tetragonal Ru2CoCu2Al5 (space group P4mm, no. 99) was studied in mBEEF, where its N(E) within ~0.4 eV of EF equals 0.374 states/eV per atom, its spin polarisation in the vicinity of the Fermi level equals -0.07 % and its max. atomic spin moment ms equals 0.684 μB.
Within SCAN+rVV10, a neutral gallium self-interstitial (Ga_i) in hexagonal BaZnGa (space group P-6m2, no. 187) (24-site supercell) is found to have a N(E) within ~0.4 eV of EF of 0.687 states/eV per atom.
Within PBEsol, tetragonal ordered BeSn0.5Ge0.5P2 (space group I-4, no. 82) is found to have a cell volume per atom of 18.5 Å3/atom.
Within SG4, the (110) surface of cubic MgHfNiCu (space group F-43m, no. 216) (8.8 Å slab) is found to have a N(E) within ~0.2 eV of EF of 0.783 states/eV per atom.